Calculated properties

Task: estimate the r2SCAN+rVV10 result for K2MgHfS4 (space group P2/m).
Answer: energy to release solid elemental sulfur 2.74 eV per S atom and weight loss as sulfur in the first decomposition step 7.8 %

Task: estimate the r2SCAN+rVV10 result for KCuHfS3 (space group Cmcm).
Answer: energy to release solid elemental sulfur 1.83 eV per S atom and weight loss as sulfur in the first decomposition step 5.7 %

Q: What does r2SCAN+rVV10 give for BaSc2S4 (space group Cmcm) (remark: the crystal is unstable)?
A: The energy to release solid elemental sulfur is 2.31 eV per S atom.

Task: estimate the r2SCAN meta-GGA result for GeNb3S6 (space group P6_3/mcm).
Answer: energy to release solid elemental sulfur 0.76 eV per S atom and weight loss as sulfur in the first decomposition step 5.9 %

Q: What does r2SCAN+rVV10 give for K2SnS2 (space group P21/m) (remark: the crystal is unstable)?
A: The energy to release solid elemental sulfur is 0.43 eV per S atom.

Task: estimate the r2SCAN meta-GGA result for YScS3 (space group Pnma) (remark: the crystal is unstable).
Answer: energy to release solid elemental sulfur 1.90 eV per S atom

Q: What does r2SCAN+rVV10 give for Ba2P2TeS5 (space group P-1) (remark: the crystal is unstable)?
A: The energy to release solid elemental sulfur is 0.19 eV per S atom.

Q: What does r2SCAN+rVV10 give for Cs2TiS3 (space group Cmcm)?
A: The energy to release solid elemental sulfur is 2.26 eV per S atom and the weight loss as sulfur in the first decomposition step is 3.9 %.